| formula | symmetry | system | method | remark | result |
|---|---|---|---|---|---|
| reaction Ir(EtCp)(chd)* → Ir(cyclo[CH2CHCHCHCHCH])(EtCp)* + H* on Ir(111) precovered with 7.4 O per nm² | - | 1.61 nm² cell, chd: 1,3-cyclohexadiene | harmonic transition-state theory on optB88-vdW//rev-vdW-DF2 | the same calculation in rev-vdW-DF2 missed its lab check on clean surfaces' barriers; any barrier to entering the layer is left out; may be too fast, as any rise to the separated fragments isn't counted | log10(reaction probability per collision from the gas) at 300 °C, site blocking by the layer ignored 0.0 |
| tungstenite (tungsten disulfide) | P6_3/mmc, #194 | substitutional Ce impurity at the W site | DD-RSH-CAM | a lower state may be missing; not checked against measurements | most positive stable charge 0.00 e |
| zinc oxide | - | complex formed by a vacant Zn site and a H interstitial defect, charge +1, spin 1, about Cs symmetry, nucleus: O with 3 Zn at 1.93 Å and 1 H at 2.20 Å, 3.34 Å from the atom with the most spin | HSE06 | - | isotropic hyperfine interaction with the oxygen-17 nucleus -6.00 MHz; A_dip(¹⁷O) (A∥ = A_iso + 2A_dip) -4.10 MHz; ¹⁷O CQ 1.31 MHz; quadrupole asymmetry parameter 0.02; ∫(ρ↑ − ρ↓) dV over the atom's Voronoi cell 0.060 electrons; local s-channel spin population (PAW-sphere projection) 0.002 electrons |
| baddeleyite-type hafnium oxide | - | substitutional Mg impurity at the Hf site, net spin 2 μB at charge +2 and 1 μB at charge +1 | DD-r2SCAN | the same atoms are lower as another defect; the host also self-traps holes; such values missed their lab check | vertical photoionisation energy for hole release from charge state +2 1.99 eV |
| hexagonal AlCTi2 | P6_3/mmc, #194 | substitutional Ag impurity at the C site | RPBE on r2SCAN geometries | not checked against measurements | Ag impurity formation energy, referenced to bulk Ag and diamond 4.28 eV |
| gamma-InSe | R3m | interstitial W | DD-RSH-CAM | a lower state may be missing; this method missed its lab check | most positive stable charge 3 e; minimum stable charge q_min -1 e |
| the aqueous cleavage of the Si-N bond of Si(NHSiH3)(OH)2-NHSiH3 (a cluster model of silicon nitride) by HF with H3O⁺ | - | 3 further explicit waters, etchant at 1 mol/L, its parts already together, associative path | LC-ωPBE-D3(BJ)/SMD//B3LYP-D4 | this method missed its lab check; no saddle was found, so a constrained structure stands in for it | ΔG(separated reactants → Si-N cleavage TS3) at 25 °C -1.3 kJ/mol |
| gaseous Se(NH2) | - | name: amidoselenium | binary-encounter-Bethe (BEB) theory on Hartree-Fock orbitals with an ωB97M-V threshold | not checked against measurements; its ionization threshold is unsure | total ionization cross section at an incident electron energy of 10 eV 0.286 Å²; total ionization cross section at an incident electron energy of 12 eV 0.960 Å²; total ionization cross section at an incident electron energy of 15 eV 1.95 Å²; total ionization cross section at an incident electron energy of 20 eV 3.46 Å²; total ionization cross section at an incident electron energy of 30 eV 5.38 Å²; total ionization cross section at an incident electron energy of 50 eV 6.74 Å² |
| 4H-polytype SiC, (0001) surface with bilayer steps, remaining dangling bonds terminated by H | - | reaction SiH4(g) → SiH3* + H* (dissociative adsorption) at two neighbouring atoms of a step's edge (bare C and bare C), 2.62 nm² cell | RPBE//r2SCAN+rVV10 | not checked against measurements | binding energy before reaction (negative if bound) 0.11 eV; energy change on going from the separated reactants to the product -3.08 eV |
| the reaction CCN* → C2* + N* on Rh(211) | - | - | r2SCAN+rVV10//rev-vdW-DF2 | the same calculation in rev-vdW-DF2 missed its lab check; the slab's lower magnetic state isn't used | ETS − EIS, with the adsorbed reactant as initial state 1.57 eV |
| the gas-phase dissociation Cu(O2CH)2⁻ (rearranged) → Cu(O2CH)⁻ (rearranged) + O2CH | - | - | ωB97M-V//ωB97X-D3(BJ) | not checked against measurements; the double hybrid and the other functionals disagree | energy of dissociation at 0 K 5.26 eV |
| amorphous SiO2 with 4.1 OH per nm² | - | etch step (*O)2SiF2 + HCl(g) → (*O)SiClF2 + *OH (HCl breaking the Si-O back bond; once the site has reacted with 1 HF), at a site where one Si atom starts bonded to F at 1.57, F at 1.58, O at 1.59, O at 1.61 Å, 1.45 nm² cell | transition-state theory on ωB97M-V//r2SCAN+rVV10 | r2SCAN+rVV10 missed its lab check on barriers; one patch of a glass that a learned potential made; one site of one small amorphous model; the surface is metastable, as it has a lower form | log10 r (r in s⁻¹ per free site) from the gas phase at 1 Torr, 25 °C -16.0; log10 r (r in s⁻¹ per free site) from the gas phase at 1 Torr, 250 °C -8.2; log10 r (r in s⁻¹ per free site) from the gas phase at 1 Torr, 600 °C -3.9; log10 k_ads→TS (s⁻¹) at 25 °C, adsorbed state as reactant -12.3; log10 k_ads→TS (s⁻¹) at 250 °C, adsorbed state as reactant -2.0; log10 k_ads→TS (s⁻¹) at 600 °C, adsorbed state as reactant 3.5 |
| near-interfacial V_O in Si0.5Ge0.5(001)/SiO2/HfO2 (Si0.5Ge0.5 pseudomorphic to Si) | - | 2.2 Å into the amorphous SiO2 from interface 1, the upper (001) face of Si0.5Ge0.5 against SiO2, at a site bonded to 2 Si, Fermi level at the VBM of Si0.5Ge0.5, against O2 molecules | HSE06 | one site in one model; not checked against measurements | formation energy of the defect with charge q = 0 5.41 eV |
| beta-gallium oxide | C2/m, #12 | Ag interstitial defect, in the lowest form on its migration path | PBEsol | not checked against measurements | algebraically smallest eigenvalue of Pij, the elastic dipole tensor, in the +1 charge state with EF at the valence-band edge (positive if the crystal expands) 12.6 eV; middle principal elastic dipole moment at charge +1, Fermi level at VBM (sign convention: positive expands the crystal) 16.3 eV; largest elastic dipole eigenvalue at charge +1, Fermi energy at the valence-band maximum (positive if the lattice expands) 22.6 eV |
| GaAs(110) with one OH on each surface Ga atom and one H on each surface As atom | - | Cl atom (in Cl3Hf; bonded to Hf; Cl-Hf 2.43 Å; one of 2 alike) of the adsorbed product of the step O-H* + HfCl4 → O-HfCl3* + HCl, coverage 0.74 per nm² | r2SCAN ΔSCF on r2SCAN+rVV10 geometries | its lab check passed, but had no case like this; the surface is metastable, as it has a lower form; the product may have lower forms | Cl 2p3/2 core-level binding energy (CLBE, from the surface's pre-adsorption vacuum level, aligned to one measured peak) 203.26 eV |
| Si(110):H, one H on each top Si atom, after substituting Br for 9.6 H per nm² | - | removal of one surface atom as SiBr(g), 1.25 nm² cell | RPBE//r2SCAN+rVV10 | not checked against measurements; a rebuilt layer, which a real surface needn't reach; an upper bound | E_removal (easiest site found, any ligands from the surface) 3.92 eV |
| a-InGaZnO4 (cooling rate 3 K/ps) | - | O atom (bonded to 1 In, 1 Ga and 2 Zn; to 1 In, 1 Ga and 1 Zn without the defect; 2.81 Å from the defect) at interstitial H (charge -1; as a hydroxyl; nearest metals Ga at 2.4 Å, Zn at 2.6 Å, Ga at 2.6 Å, In at 2.7 Å and In at 2.9 Å) | LAK on r2SCAN geometries | such values missed their lab check; a learned potential made the glass; metals trap two of the electrons, and in HSE06 such forms are almost never as stable as charge +1; includes a lasting rearrangement of the glass | ¹⁷O quadrupole coupling C_Q (eQV_zz/h) 5.63 MHz |
| amorphous HfO2 on an amorphous SiO2 substrate | - | Si atom (bonded to 3 O at 1.69 to 1.78 Å; 1.5 Å from the defect's centre; 2.1 Å into the amorphous SiO2 from the interface) at an O vacancy (charge -1; spin moment 1 μB; 3.1 Å into the amorphous SiO2 from the interface) in a stack | HSE06 ΔSCF | atoms' shifts narrowly missed their lab check; one small model of the interface; the mean of any spin-split line; the frozen core made Si's shifts 12% too large in test molecules; not converged with the cell's size | ΔEB(Si 2p) referenced to the average line position inside the a-SiO2 layer without the defect -2.15 eV |
| RhAl(110) (CsCl structure type) covered by a thin melt-quenched Al2O3 overlayer | - | layer of 50 atoms per nm², mean of 2 samples, 100 Å² surface cell | LAK + Boltzmann transport | the same calculation in r2SCAN missed its lab check on pure metals; a learned potential made the layer; a wider cell would probably scatter more | 1 − p, with p the Fuchs specularity parameter (0 for specular reflection) 0.349; thickness-normalized surface resistivity contribution, Δρ·t per surface, thick film, current-direction average 10.23 μΩ cm nm; thickness-normalized surface resistivity contribution, Δρ·t per surface, thick film, [001] current direction 11.87 μΩ cm nm; thickness-normalized surface resistivity contribution, Δρ·t per surface, thick film, [1-10] current direction 8.73 μΩ cm nm |
| Ru(0001)-p(2×2)-O (θ = 1/4, hcp sites) | - | Pt atom (in C9H15Pt; bonded to 8 C) of the adsorbed product of the step Pt(MeCp)Me3 → C9H15Pt* + H* (Pt(MeCp)Me3 dissociates at a C-H bond of the ring's methyl), coverage 0.99 per nm² | PBEsol ΔSCF on r2SCAN+rVV10 geometries | its lab check passed, but had no case like this; its calibration, in a metal, may not carry over; the product may have lower forms; less sure for a transition metal in a compound | binding energy Eb of the platinum 4f7/2 level with respect to the Fermi energy after calibration to one experimental line 73.06 eV |
| gas-phase reaction Al(N(CH3)2)I2 → AlHI2 + CH3NCH2 | - | - | r2SCAN-D4//PBE0-D3(BJ) | not checked against measurements | heat of reaction, ΔH, at 298 K 190.0 kJ/mol |
| *HCHO → *HCO + *H on the Al/Sc-terminated Al3Sc(111) facet | - | - | optB88-vdW//rev-vdW-DF2 | the same calculation in rev-vdW-DF2 missed its lab check | ETS − EIS, with the adsorbed reactant as initial state 0.94 eV; transition-state energy referenced to the vapor-phase reactant -1.30 eV |
| the reaction SiI3CH2CHCH2* → SiI2CH2CHCH2* + I* on Si-terminated NiSi2(111) | - | - | optB88-vdW//rev-vdW-DF2 | not checked against measurements | surface reaction energy ΔE, each adsorbate in its own cell -1.19 eV |
| HfO2:La,Ta (6.25 and 6.25 cat%, respectively) in the monoclinic P21/c phase | - | stress-free, one quasi-random Hf28La2Ta2O64 cell | r2SCAN | not checked against measurements | one third of the trace of the optical dielectric tensor 4.60 |
| bare W(110) | - | reacted MoOCl4 (split into Cl2Mo (on W), O (on W) and 2 × Cl (on W)), coverage 0.88 per nm² | r2SCAN on r2SCAN+rVV10 geometries | other products may be lower | work function (WF) of the surface with the adsorbed species 4.60 eV |
| magnesium oxide | - | substitutional In impurity at the Mg site, charge +1, no free-carrier scattering, 1e20 defects/cm³ | PBEsol (partly with r2SCAN force constants) + T-matrix and Boltzmann transport | the same calculation in r2SCAN missed its lab check on dopants that give free carriers; the defect's scattering is probably a little low | κph at 300 K for a 20 nm phonon-boundary scattering length 17.0 W m⁻¹ K⁻¹; κph at 300 K for a 100 nm phonon-boundary scattering length 25.7 W m⁻¹ K⁻¹; κph at 300 K for a 1000 nm phonon-boundary scattering length 33.2 W m⁻¹ K⁻¹ |
| the gas-phase reaction AsMe2(iPr) → AsMe2 + iPr | - | - | ωB97M-V//PBE0-D3(BJ) in PySCF | - | reaction enthalpy for bond cleavage at 298 K 253.5 kJ/mol |
| hybrid organosilica glass (SiCOH) with CH2 substituted for one in four bridging oxygens (simulation cell Si32C16O48H32) | - | one CO2 molecule | rev-vdW-DF2 on r2SCAN+rVV10 geometries | not checked against measurements; the glass is a bond-switching model | insertion energy at the most favorable site (from the gas phase, negative when bound, median across 5 cells) -0.38 eV |
| SiH3(NMe2) adsorbed on Si0.5Ge0.5(100), with OH on each dimer's Si and H on its Ge, on alternate sides of the row | - | coverage 0.82 per nm², intact | rev-vdW-DF2//r2SCAN+rVV10 | not checked against measurements; one random arrangement of the alloy | adsorption energy, negative when adsorption is favourable -0.67 eV |
| gaseous GeH2(NMe2) | - | name: (dimethylamido)dihydridogermanium | binary-encounter-Bethe (BEB) theory on Hartree-Fock orbitals with an ωB97M-V threshold | not checked against measurements | Maxwellian electron-impact ionization rate coefficient at Te = 2 eV 6.3e-16 m³/s; Maxwellian electron-impact ionization rate coefficient at Te = 3 eV 3.6e-15 m³/s; Maxwellian electron-impact ionization rate coefficient at Te = 5 eV 1.9e-14 m³/s; Maxwellian electron-impact ionization rate coefficient at Te = 10 eV 8.9e-14 m³/s |
| cubic aluminum antimonide | F-43m, #216 | slip by 1/2[1-10] on the (111) plane, in the shuffle set, with 10×10²⁰ free holes per cm³ | PBEsol on r2SCAN geometries | not checked against measurements | γ_usf with in-plane atomic positions held fixed and relaxation along the plane normal 750 mJ/m² |
| aqueous conversion of [Ga(C2H3N3)(OH)(H2O)4]²⁺ (octahedral, singlet, ligand bound by 1 ring N, protonated at ring N) to [Ga(C2H3N3)(OH)(H2O)3]²⁺ (trigonal bipyramidal, singlet, ligand bound by 1 ring N, protonated at ring N) | - | balanced by liquid water; ligand, in any protonation state: 1,2,3-triazole | ωB97M-V/SMD//B3LYP-D4 with no outer waters | not checked against measurements | standard free energy change ΔG° at 25 °C 17.1 kJ/mol |